First-principles data

β-trisilicon tetranitride, Sn_Si, charge -1, spin 1/2, about Cs symmetry, nucleus: Si with 4 N at 1.67 to 1.76 Å, 3.02 Å from the atom with the most spin, mean of 2 alike
functional: HSE06
remark: this charge is never the stable one
net spin on the atom (in its Voronoi cell): 0.006 electrons
net p spin on the atom (in its PAW sphere): 0.002 electrons
net d spin on the atom (in its PAW sphere): 0.002 electrons

V_O near the a-HfO2/a-In2O3 interface, 2.4 Å into the amorphous In2O3 from interface 1, total charge +2, reaction: H in the O vacancy + H on a nearby anion → the vacancy + H2
functional: r2SCAN
remark: one path at one site in one model; may include a change elsewhere in the stack; the reactants have a lower arrangement; only H's modes are counted, with one too many at the saddle; not checked against measurements
zero-point correction to the forward barrier (with hydrogen): -0.042 eV
zero-point correction to the forward barrier (with deuterium): -0.030 eV
zero-point correction to the reverse barrier (with hydrogen): 0.002 eV
zero-point correction to the reverse barrier (with deuterium): 0.001 eV
zero-point correction to the reaction energy (with hydrogen): -0.044 eV
zero-point correction to the reaction energy (with deuterium): -0.031 eV

methylated amorphous SiO2 (a model of SiOCH), with 2.8 Si-CH3 and 1.4 OH per nm², reaction Ru(tmm)(CO)3 → Ru(tmm)(CO)2* + CO (Ru(tmm)(CO)3 = tricarbonyl(trimethylenemethane)ruthenium) at a full inhibitor layer of (dimethylamino)trimethylsilane (bound by SiMe3(NMe2) + H* → SiC3H9* + C2H7N; 0.7 per nm²), 1.45 nm² cell, gas at 10 Pa
functional: transition-state theory on HSE06-D3(BJ)//r2SCAN+rVV10
remark: not checked against measurements; one patch of a glass that a learned potential made; the slab may have a lower form; with estimated vibrations
Arrhenius activation energy of the reaction from the adsorbed state (250 °C): 1.90 eV
log10 of the rate constant of the reaction from the adsorbed state in s⁻¹ (250 °C): -5.3
log10 of the reverse rate constant in s⁻¹ (250 °C): 10.2
Arrhenius activation energy of desorption of the gaseous product (250 °C): 0.23 eV
log10 of the rate constant of desorption of the gaseous product in s⁻¹ (250 °C): 11.8
log10 of the reaction probability per collision (250 °C): -17.9

dissociation of adsorbed SiH3Cl into adsorbed SiH3 and Cl on the Co/Si-terminated CoSi2(110) surface
functional: RPBE//rev-vdW-DF2
remark: it probably has a faster way to split
energy of the transition state relative to the gas-phase reactant: 0.81 eV

monoclinic HfO2 (space group P21/c), F on O's site next to N on O's site, in its lowest form at each charge
functional: r2SCAN
remark: the supercell may bias an open shell's anisotropy; unreliable, as a carrier is only weakly bound; not checked against measurements
lowest principal value of the elastic dipole (positive if it expands the crystal) (charge -1, Fermi level at the valence band top): 1.7 eV
middle principal value of the elastic dipole (positive if it expands the crystal) (charge -1, Fermi level at the valence band top): 2.2 eV
highest principal value of the elastic dipole (positive if it expands the crystal) (charge -1, Fermi level at the valence band top): 9.8 eV

TiAlN2 (space group I4_1/amd), Co_N, ordered alloy
functional: PBEsol on r2SCAN geometries
remark: not checked against measurements
solution energy (against bulk Co and N2): 7.13 eV

the gas-phase dissociation InCl2(NiPr2)⁺ → InCl2⁺ + NiPr2
functional: ωB97M-V//ωB97X-D3(BJ)
remark: not checked against measurements
dissociation energy at 0 K: 2.96 eV

B1-phase AlN with Y occupying 25% of cation sites, no applied stress, one SQS realization with cell contents Al36Y12N48
functional: r2SCAN
remark: not checked against measurements
lattice constant a: 4.348 Å

bare Cu(111) surface, reaction C5H7O2* + NH3 → Hacac + NH2* at a full inhibitor layer of acetylacetone (enol) (bound by Hacac → C5H7O2* + ½ H2; 2.7 per nm²), surface cell area 1.48 nm², p = 10 Pa
functional: transition-state theory on optB88-vdW//r2SCAN+rVV10
remark: r2SCAN+rVV10 missed its lab check on layers' densities and losses; includes a rearrangement of the surface; other bonds change too
log10 of the net rate per site in s⁻¹, ignoring competing reactions (150 °C): -3.9
log10 of the net rate per site in s⁻¹, ignoring competing reactions (250 °C): -2.3
log10 of the net rate per site in s⁻¹, ignoring competing reactions (350 °C): -1.6
log10 of the net rate per site in s⁻¹, ignoring competing reactions (450 °C): -1.1

MgO (space group Fm-3m), Hf on Mg's site, charge +2, no free-carrier scattering
functional: r2SCAN + T-matrix and Boltzmann transport
remark: this method missed its lab check on dopants that give free carriers; the defect's scattering is probably a little low
threshold defect concentration (lowering the lattice thermal conductivity at 300 K by 10%): 1.7e+19 cm⁻³
threshold defect concentration (lowering the lattice thermal conductivity at 300 K by 50%): 2.3e+20 cm⁻³

Cl on O's site in amorphous In-Ga-Zn oxide (In:Ga:Zn = 2:2:1), at an O site originally bonded to Ga at 1.82 Å, Ga at 1.86 Å, Zn at 1.95 Å
functional: r2SCAN
remark: a learned potential made the glass; not checked against measurements; one site in one model; includes a lasting rearrangement of the glass
transition level below conduction band (+1/-1): -0.71 eV

bare Mo(110) surface, reaction MoCl5 → MoCl4* + Cl* at a full inhibitor layer of butanoic acid (bound by nPrCOOH → C4H7O* + O* + ½ H2; 3.9 per nm²), less one molecule per cell,, surface cell area 1.54 nm², p = 10 Pa
functional: transition-state theory on rev-vdW-DF2//r2SCAN+rVV10
remark: not checked against measurements; other bonds change too; with estimated vibrations
log10 of the net rate per site in s⁻¹, ignoring competing reactions (250 °C): 4.1
log10 of the net rate per site in s⁻¹, ignoring competing reactions (400 °C): 4.1
log10 of the net rate per site in s⁻¹, ignoring competing reactions (550 °C): 3.9